Calculated properties

Crystal & Symmetry & Theory & Result \\
\hline
K2 Mn1 O8 Ra1 V2 & P-3m1 & r2SCAN+U & hole mass (in the ab plane) 22 m_e \\
Cs1 F1 O2 Se1 & P2$_1$/m & r2SCAN+rVV10 & hole mass (at 26° from [101]) 3.2 m_e; hole mass (at 2° from [10−1]) 4.7 m_e; hole mass (along b) 8.5 m_e \\
Ac1 F1 S1 & P4/nmm & DFT (r2SCAN) & hole mass (in the ab plane) 1.7 m_e; hole mass (along c) 1.0 m_e \\
F3 K2 Tl1 & C2/m & DFT (r2SCAN) & hole mass (at 2° from a) 2.6 m_e; hole mass (along b) 2.7 m_e \\
P4 Si2 Sr3 & C2/c & r2SCAN+rVV10 & hole mass (at 3° from a) 0.87 m_e; hole mass (at 3° from the normal to the ab plane) 2.4 m_e; hole mass (along b) 2.5 m_e \\
Cs4Ge3Br10 & I4/mmm & r2SCAN+rVV10 & hole mass (in the ab plane) 0.092 m_e \\
Fe2 La1 Mg1 O6 & P1 & r2SCAN+U & hole mass (at 4° from [110]) 0.34 m_e; hole mass (at 6° from [1−11]) 1.8 m_e; hole mass (at 4° from [1−1−1]) 2.2 m_e \\
Bi6 Hf1 O16 P2 & C2 & DFT (r2SCAN) & hole mass (at 10° from the normal to the ab plane) 2.0 m_e; hole mass (at 10° from a) 7.5 m_e; hole mass (along b) 8.3 m_e \\
Tl3Er2ScTe6 & C2/m & r2SCAN+rVV10 & hole mass (normal to the ab plane) 0.14 m_e; hole mass (along a) 0.28 m_e; hole mass (along b) 0.28 m_e \\
Ag2 Br1 Cl2 Cu1 & Cmc2$_1$ & r2SCAN+rVV10 & hole mass (along c) 2.2 m_e; hole mass (along a) 2.7 m_e; hole mass (along b) 7.7 m_e \\
Au3 Na2 P2 Rb1 & R-3m & DFT (r2SCAN) & hole mass (in the ab plane) 0.25 m_e; hole mass (along c) 1.7 m_e \\
Ge1 I2 Tb1 Tm1 & P3m1 & r2SCAN+rVV10 & hole mass (in the ab plane) 0.61 m_e; hole mass (along c) 8.8 m_e \\
C$_{16}$H$_{12}$ClNO$_2$S & Cc & r2SCAN+rVV10 & hole mass (along b) 3.3 m_e; hole mass (at 4° from c) 37 m_e \\
C$_{11}$H$_{12}$ClF$_3$N$_2$O$_2$RuS & P-1 & r2SCAN+rVV10 & hole mass (at 7° from a) 7.2 m_e; hole mass (at 13° from the normal to the ac plane) 32 m_e \\
Ca1 F12 Fr4 Mg3 & R-3m & DFT (r2SCAN) & hole mass (in the ab plane) 4.8 m_e \\
As1 Na1 O5 V1 & P2$_1$/c & r2SCAN+U & hole mass (at 4° from the normal to the bc plane) 3.9 m_e; hole mass (along b) 18 m_e \\
CsNiO2 & C2/m & r2SCAN+U & hole mass (along c) 1.6 m_e; hole mass (along b) 9.4 m_e \\
CsBiSiS4 & P21/c & r2SCAN+rVV10 & hole mass (along b) 2.3 m_e; hole mass (at 7° from c) 6.1 m_e; hole mass (at 7° from the normal to the bc plane) 11 m_e \\
Au4 K1 P2 Rb1 & I-4m2 & r2SCAN+rVV10 & hole mass (in the ab plane) 0.22 m_e; hole mass (along c) 1.3 m_e \\
Hf1 O4 Sr2 & I4$_1$/acd & DFT (r2SCAN) & hole mass (in the ab plane) 7.4 m_e; hole mass (along c) 2.5 m_e \\
K1 Nb1 O8 V2 & Pnma & DFT (r2SCAN) & hole mass (along b) 7.4 m_e; hole mass (along c) 11 m_e; hole mass (along a) 17 m_e \\
Rb2Hg(CO3)2 & C2/m & DFT (r2SCAN) & hole mass (along b) 0.58 m_e; hole mass (at 11° from the normal to the bc plane) 32 m_e \\
Cd2 Pb1 Rb2 Se4 & C2/m & r2SCAN+rVV10 & hole mass (along b) 0.57 m_e; hole mass (along c) 0.88 m_e; hole mass (normal to the bc plane) 21 m_e \\
Eu1 H2 K3 O10 Si3 & Pnma & DFT (r2SCAN) & hole mass (along c) 7.4 m_e; hole mass (along a) 8.9 m_e \\